First-principles data

Compound  Symmetry  System  Functional  Remark  Result
Sc2GaAl2N5  #160  -  r2SCAN meta-GGA  -  a-axis length 3.029 Å; c-axis lattice parameter 36.75 Å
FePtCu  #44  -  MACE-MPA-0 (machine-learned potential)  without LO-TO splitting  ω_max(Γ) 206 cm-1
RbKCaH4  #107  neutral K vacancy, 35-atom simulation cell  DFT (PBEsol)  -  theoretical largest spacing between adjacent energy levels near the Fermi level 3.290 eV; theoretical E_gap (HOMO-LUMO) 0.000 eV
Sr2CaIn4O9  #155  -  N12  -  CBM effective mass 0.32 m_e
Mg2HgZnTe4  #115  substitutional In on the Zn site, 1 out of 4  r2SCAN meta-GGA  -  a-axis length 4.591 Å; c-axis lattice parameter 12.77 Å; doped-site bond distance d_avg, averaged over the 4 nearest neighbours 2.903 Å; relative change in volume per atom 2.210 %
In8TeS2Se5  P3m1  P substituting for S (site 1 of 2), 1 in 6  DFT-LDA  doubtful: it includes the strain energy of another functional's geometry  substitution energy 1.78 eV
GaAl2N2P  #1  substitutional Sn on the Al site (site 3 of 4), 1 out of 8  HSE06 hybrid DFT  -  theoretical E_gap (HOMO-LUMO) 0.000 eV
ScURe4  #186  -  MACE-MPA-0 (machine-learned potential)  -  formation enthalpy -0.07 eV per atom